DFT results

Calculations on CuAgHgSnSe<sub>4</sub> (I-4) with HSE06 yield an energy of formation of -0.4 eV per atom. With SevenNet-0+D3(BJ) (machine-learned potential), we obtain for Ba<sub>2</sub>Sr<sub>2</sub>P<sub>2</sub>O (I4/mmm) (+2% biaxial strain in the (001) plane, other dimensions held) an energy relative to the unstrained cell of 7.855 meV/atom and a mean in-plane stress, positive in tension of 2.213 GPa. Calculations on tetragonal YNbO4 (I41/a) (+1.5% uniaxial strain along [001], other dimensions held) with MACE-MPA-0 (machine-learned potential) yield an energy relative to the unstrained cell of 1.646 meV/atom and a uniaxial stress, positive in tension of 2.673 GPa. With M06-SX, we obtain for Pb<sub>2</sub>Zn<sub>2</sub>Se<sub>3</sub>Te (R3m) (on the lattice of Cd2Zn2Se3Te) a calculated band gap of 1.0 eV. Calculations on Al<sub>4</sub>N<sub>2</sub>PAs (Pmm2) with LDA yield a density of states within about 0.2 eV of the Fermi level of 0.123 states/eV per atom. Calculations on Cs<sub>2</sub>TlCl<sub>3</sub> (cesium thallium chloride) (Immm) with PBEsol yield a volume of 38 Å³ per atom. With PET-OMat-S (machine-learned potential), we obtain for HfTa5Sn2 (P-4m2) a volume of 19 Å³ per atom. With LDA, we obtain for W<sub>3</sub>Ta intermetallic (Pm-3n) an energy of formation of 0.1 eV per atom. Calculations on Cs<sub>4</sub>CuBr<sub>3</sub> (cesium copper bromide) (Cmmm) with BLYP+SOC yield an elastic Debye temperature of 102.6 K. With r2SCAN, we obtain for SiGe (Cm) (at 3 GPa) a calculated band gap of 0.6 eV. Experimentally, Si0.5Ge0.5 (alloy, amorphous) has an optical gap of 1.43 eV (film, hydrogenated a-Si,Ge:H, about 50 at.% Ge, magnetron sputtered, Tauc plot). With PBEsol, we obtain for K<sub>2</sub>TlBiI<sub>4</sub>Br<sub>2</sub> (P1) a hole mass (harmonic mean over directions) of 0.374 m_e, a shear modulus (Hill average) of 3.81 GPa, a Young's modulus (Hill average) of 10.43 GPa, a Poisson's ratio (Hill average) of 0.368 and a longitudinal speed of sound in a polycrystal of 2.021 km/s. With HSE06, we obtain for BaRh3B2 (P6/mmm) (+2% biaxial strain in the (0001) plane, other dimensions held) (remark: without LO-TO splitting) a top optical phonon of 541 cm⁻¹. Calculations on magnesium metagermanate (MgGeO<sub>3</sub>) (R32) with LDA yield an energy of formation of -2.5 eV per atom. When MgGeO3 (phase not stated) is measured, the formation enthalpy is -2.5046 eV/atom (298 K). Calculations on Sr<sub>2</sub>BiSb<sub>2</sub> (strontium bismuth antimonide) (Immm) with TM (remark: doubtful: it includes the strain energy of another functional's geometry) yield an energy of formation of -0.8 eV per atom. With PBEsol, we obtain for tantalum diphosphide (TaP<sub>2</sub>) (Immm) (remark: doubtful) a resistivity at 300 K of 44 μΩ cm. With optB86b-vdW, we obtain for Cd<sub>3</sub>Hg<sub>2</sub>S<sub>5</sub> (cadmium mercury sulfide) (R3m) (remark: doubtful: the gap is so narrow that the bands may be crossed or inverted) a calculated smallest direct gap of 0.130 eV.